With B2GP-PLYP-D3(BJ)//ωB97X-D3(BJ), we obtain for the dissociative attachment process e + FeI2(CO) → I + FeI(CO)⁻ in the gas phase (remark: not checked against measurements) a 0 K thermochemical limit for the reaction of 0.89 eV.